First-principles data

DFT-r2SCAN predicts that La2Ta2O7Cl2 (space group C2/m, #12) has a volume of 15 Å³/atom.